According to rev-vdW-DF2, indium monosulfide (InS) [Fm-3m] has a DOS within ~0.2 eV of E<sub>F</sub> of 0.504 states/eV per atom, a mean Fermi speed of 7.612 10⁵ m/s and an energy difference ΔE with respect to the R-3m phase of 62.02 meV atom⁻¹.
At the GGA-PBEsol level, LaAgOSe [P4/nmm] (ε_[001] = +1%, uniaxial) shows an energy relative to the unstrained structure of 0.350 meV atom⁻¹ and an axial stress under uniaxial loading (tensile positive) of 0.589 GPa.
At the BEEF-vdW level, Ga<sub>4</sub>AlP<sub>4</sub>As [Imm2] ((010) biaxial strain, ε = -1.6%) shows a volume of 21 A^3/atom.
At the PET-OMat-S+D3(BJ) (machine-learned potential) level, Ga3AlAs3Sb [R3m] (+3.6% shear strain between [0001] and [1-100]) shows a min. optical phonon freq. at Γ (imag. as negative) of 38.66 cm-1.
According to HSE, KLaO<sub>2</sub> (potassium lanthanum oxide) [P6<sub>3</sub>/mmc] has a computed direct band gap of 5.285 eV, a Voigt–Reuss–Hill shear modulus of 33.19 GPa, a polycrystalline Young's modulus (Hill) of 85.95 GPa, an elastic stiffness c11 of 165.8 GPa, an elastic stiffness c12 of 59.39 GPa and an elastic stiffness c13 of 25.62 GPa.
According to PBEsol+DMFT, Ni<sub>2</sub>PtTe<sub>6</sub> (nickel platinum telluride) [R-3] has a largest long-lived d-shell local moment in the paramagnetic state of 0.086 Bohr magnetons, a highest instantaneous on-site magnetic moment of the d electrons of 1.002 Bohr magnetons and a quasiparticle mass renormalisation of 1.126.
At the MACE-MPA-0 (machine-learned potential) level, intermetallic TaWNi [Ima2] shows a Voigt–Reuss–Hill shear modulus of 74.81 GPa, a polycrystalline Young's modulus (Hill) of 204.8 GPa, a highest phonon frequency at q = 0 for the cell used in the calculation of 251.5 cm-1, an excess enthalpy over a mechanical mixture of I4/mcm W<sub>2</sub>Ni and I4/mcm Ta<sub>2</sub>Ni of -34.25 meV atom⁻¹, a VRH Poisson's ratio of 0.369 and a longitudinal sound speed in the polycrystalline material of 4.778 km/s.
According to GGA-PBEsol, YSi<sub>2</sub>TaO<sub>8</sub> [I-4] has an elastic stiffness c13 of 147.4 GPa, an elastic stiffness c33 of 314.3 GPa, an elastic stiffness c44 of 84.71 GPa, a VRH Poisson's ratio of 0.305, a longitudinal sound speed in the polycrystalline material of 7.636 km/s and a v<sub>t</sub> (polycrystal) of 4.044 km/s.